Q: What does LDA give for orthorhombic vanadium pentoxide (010) (space group Pmmn) (11.6-Å-thick slab)?
A: The E_surf is 0.86 J/m^2.

Q: What does PBEsol give for ordered RbCl0.5I0.5 (110) (space group P4/mmm) (11.7-Å-thick slab)?
A: The E_surf is 0.14 J/m^2.

When the (110) surface of InP (F-43m) is measured, the surface energy is 0.86 J/m² ((110) face, fracture surface energy).
Task: estimate the PBE result for the (110) surface of zinc-blende InP (space group F-43m) (10.5 Å film).
Answer: E_surf 0.60 J/m^2

Q: What does r²SCAN give for ordered TiSi0.5Ge0.5 (100) (space group Pmn21) (9.2-Å-thick slab)?
A: The E_surf is 1.74 J/m^2.

Task: estimate the MACE-MPA-0 (machine-learned potential) result for PtNiGeSi (010) (space group Pmc21) (11.9-Å-thick slab).
Answer: E_surf 1.52 J/m^2

Q: What does optB88-vdW give for the (110) surface of Ti3Mo4 (space group C2/m) (4.2 Å film) (remark: doubtful: it includes the strain energy of another functional's geometry)?
A: The E_surf is 2.64 J/m^2.

Task: estimate the PBE+D3(BJ) result for beta-antimony tetroxide (110) (7.9-Å-thick slab) (remark: doubtful: it includes the strain energy of another functional's geometry).
Answer: E_surf 1.32 J/m^2

Task: estimate the PBE result for the (11-20) surface of CsKBr2 (space group R-3m) (9.9 Å film).
Answer: E_surf 0.17 J/m^2

Q: What does PBE give for L11 NiCu (11-20) (7.4-Å-thick slab) (remark: doubtful: it includes the strain energy of another functional's geometry)?
A: The E_surf is 2.03 J/m^2.

When the (110) surface of GaAs (F-43m) is measured, the surface energy is 0.86 J/m² (zinc-blende, (110) face).
Task: estimate the PBEsol+D3 result for gallium arsenide (110) (4.0-Å-thick slab) (remark: doubtful: it includes the strain energy of another functional's geometry).
Answer: E_surf 0.70 J/m^2

Q: What does PBE+D3(BJ) give for ordered InP0.5As0.5 (11-20) (space group R3m) (4.2-Å-thick slab) (remark: doubtful: it includes the strain energy of another functional's geometry)?
A: The E_surf is 0.63 J/m^2.

Task: estimate the r2SCAN+D3(BJ) result for indium oxide (100) (space group C2/m) (12.9-Å-thick slab) (remark: doubtful: it includes the strain energy of another functional's geometry).
Answer: E_surf 0.85 J/m^2

Q: What does r²SCAN give for C54 titanium disilicide (001) (space group Fddd) (6.4-Å-thick slab) (remark: doubtful: it includes the strain energy of another functional's geometry)?
A: The E_surf is 2.05 J/m^2.

Task: estimate the PET-OMAD-S (machine-learned potential) result for hexagonal germanium dioxide (0001) (7.5-Å-thick slab).
Answer: E_surf 0.87 J/m^2

Measurements on ZnTe (F-43m) find a surface energy of 0.56 J/m² ((110) face, fracture energy, fracture experiments).
Task: estimate the PBEsol result for wurtzite zinc telluride (11-20) (space group P63mc) (8.6-Å-thick slab).
Answer: E_surf 0.29 J/m^2

Experiment gives the (110) surface of GaP (F-43m) a surface energy of 0.94 J/m² ((110) face, fracture energy, fracture experiments).
Q: What does LDA give for gallium phosphide (110) (7.8-Å-thick slab) (remark: doubtful: it includes the strain energy of another functional's geometry)?
A: The E_surf is 0.97 J/m^2.

Q: What does MACE-MPA-0 (machine-learned potential) give for Si2CGe (11-20) (space group R3m) (7.0-Å-thick slab)?
A: The E_surf is 1.03 J/m^2.

Q: What does PBE+D3 give for fluorite-type AuGa2 (110) (8.8-Å-thick slab) (remark: doubtful: it includes the strain energy of another functional's geometry)?
A: The E_surf is 1.01 J/m^2.

Q: What does r²SCAN give for ruthenium (0001) (8.6-Å-thick slab)?
A: The E_surf is 2.82 J/m^2.

Q: What does PET-OMAD-S (machine-learned potential) give for NaAlSSe (11-20) (space group R3m) (5.4-Å-thick slab)?
A: The E_surf is 0.56 J/m^2.

Task: estimate the PET-OMat-S (machine-learned potential) result for NbWCN (11-20) (space group P3m1) (5.8-Å-thick slab).
Answer: E_surf 2.94 J/m^2

Q: What does PBEsol give for ordered In0.4Ga0.4Al0.2As (11-20) (space group R3m) (6.2-Å-thick slab)?
A: The E_surf is 0.65 J/m^2.

Q: What does PBEsol give for ordered MnSi0.5Ge0.5 (100) (space group P21) (9.1-Å-thick slab)?
A: The E_surf is 1.90 J/m^2.

Q: What does PET-OMat-S (machine-learned potential) give for VNiSi (110) (space group F-43m) (7.8-Å-thick slab)?
A: The E_surf is 2.03 J/m^2.

Task: estimate the PBEsol result for the (110) surface of Nb2W3 (space group C2/m) (8.5 Å film).
Answer: E_surf 3.41 J/m^2

Task: estimate the PBEsol result for CoAg (11-20) (space group P-6m2) (6.7-Å-thick slab).
Answer: E_surf 1.28 J/m^2

Task: estimate the PBEsol result for ThCd3 (0001) (space group P63/mmc) (7.3-Å-thick slab).
Answer: E_surf 1.10 J/m^2

Task: estimate the PBE result for the (11-20) surface of HfZrN2 (space group P-6m2) (9.4 Å film) (remark: doubtful: it includes the strain energy of another functional's geometry).
Answer: E_surf 2.72 J/m^2

Task: estimate the SevenNet-l3i5 (machine-learned potential) result for ordered Cd0.5Zn0.5Se0.5Te0.5 (11-20) (space group R3m) (6.6-Å-thick slab).
Answer: E_surf 0.27 J/m^2

Task: estimate the EAM (force field) result for TaW (010) (space group Cmme) (4.6-Å-thick slab).
Answer: E_surf 2.23 J/m^2

Q: What does r²SCAN give for ordered Mg0.2Cd0.2Zn0.6S (11-20) (space group R3m) (7.7-Å-thick slab) (remark: doubtful: it includes the strain energy of another functional's geometry)?
A: The E_surf is 0.48 J/m^2.

Q: What does PBEsol give for MoTiC2 (11-20) (space group P-6m2) (7.1-Å-thick slab)?
A: The E_surf is 2.37 J/m^2.